{"compound": "tetragonal P42/nmc ZrO₂ with Ce substituting 6.25% of the cations", "system": "polar-phase (111) in-plane lattice, ε∥ = -3%, this phase in its lowest-energy epitaxial orientation, single quasirandom Zr₃₀Ce₂O₆₄ supercell", "method": "r²SCAN+rVV10", "remark": "the tetragonal cell is distorted, and is tetragonal only on average", "theoretical density [g/cm^3]": 6.013, "effective polar phonon frequency [cm⁻¹]": 281}
{"compound": "wz-Al₀.₇₅Sc₀.₂₅N with O impurities on 6.25% of anion lattice sites, compensated by vacancies on 2.08% of cation lattice sites", "system": "film orientation (0001), +1% biaxial strain, Al₃₅Sc₁₂N₄₅O₃ simulation cell, one quasi-random structure", "method": "r²SCAN+rVV10", "theoretical density [g/cm^3]": 3.296, "effective frequency of polar phonons polarised perpendicular to c [cm⁻¹]": 611, "effective IR-active phonon frequency for E ∥ c [cm⁻¹]": 502}
{"compound": "Al", "space_group": "Fm3̄m, no. 225", "system": "randomly located hydrogen interstitial defects (H_i), concentration of 5.8 per 100 host sites", "method": "PBEsol", "calculated density [g/cm^3]": 2.73, "relative volume difference from the pristine crystal with the same number of sites (uncertain by 0.5 percentage points or more) [%]": 1.4}
{"compound": "wurtzite AlN with Mg on 2.08% of the cation sites and O on 2.08% of the anion sites", "system": "stress-free, one quasi-random Al47MgN47O cell", "method": "r²SCAN+rVV10", "theoretical density [g/cm^3]": 3.271, "effective frequency of polar phonons polarised perpendicular to c [cm⁻¹]": 675, "effective IR-active phonon frequency for E ∥ c [cm⁻¹]": 616}